Simulation summary

formula, symmetry, theory, remark, result
IrB(21-30) surface, "P-6m2, #187", PBEsol, -, E_surf 2.44 J m⁻²
Sb3Te2Se2(401) surface, "C2/m, #12", r2SCAN+rVV10, perhaps lowered by a distortion, E_surf 0.26 J m⁻²
Eu2CuH6, I4/mmm, r2SCAN, -, calculated density 6.79 g/cm3; E_hull (compound itself excluded from the hull) -37 meV per atom; E_coh per atom 2.97 eV/atom; D(EF) 0.43 per eV per atom
AuCa16Si7O32, "Cm, #8", r2SCAN, -, bulk modulus B 94 GPa